V4S9Br4 (P4/nmm) by r2SCAN+rVV10 → mean on site force constant (V) 253 N/m, mean on site force constant (S) 184 N/m, mean on site force constant (Br) 77 N/m